Within r2SCAN+rVV10, a WC-type MoP(10-10)/cubic MgSe2(100) stack is found to have a minimum distance across the interface d_min of 2.40 Å and an interface dipole Δ of 0.792 eV.

The (114) surface plane of tetragonal GaZr in I41/amd, tetragonal was studied in DFT (r2SCAN), where its surface energy equals 1.88 J/m².

a stack with Sm oxide between amorphous SiO2 and amorphous HfO2 was studied in DFT (r2SCAN) (remark: a learned potential made the glass), where its Vth change equals -0.612 V, its thickness added by the inserted layer equals 2.81 Å and its formation energy per cation from the crystalline oxide equals -0.197 eV.

Within r2SCAN+rVV10, a rhombohedral Ge4As2Te7(0001)/palmierite-type Sr3V2O8(0001) stack is found to have an ideal work of separation of 0.307 J/m², a minimum distance across the interface d_min of 3.33 Å and an interface dipole Δ of 0.748 eV.

Within r2SCAN+rVV10, a fcc Au(111)/tetragonal ZnP2(001) stack (remark: this method failed a lab check: work of separation) is found to have an ideal work of separation of 1.19 J/m².

Within r2SCAN+rVV10, a trigonal TiTe2(0001)/rock-salt LiF(100) stack is found to have a minimum distance across the interface d_min of 3.36 Å and an interface dipole Δ of 0.416 eV.

Within r2SCAN+rVV10 with HSE06 band edges, R-3m TlSbTe2(0001) on P63/mmc MoSe2(0001) is found to have a VBO (TlSbTe2 relative to MoSe2) of 1.17 eV and a CBO (TlSbTe2 relative to MoSe2) of -0.119 eV.

I4/mmm WSi2(001) on Fm-3m ZrN(100) was studied in r2SCAN+rVV10, where its ideal work of separation equals 3.15 J/m², its minimum distance across the interface d_min equals 1.83 Å and its ΔΦ (WSi2 relative to ZrN) equals 2.38 eV.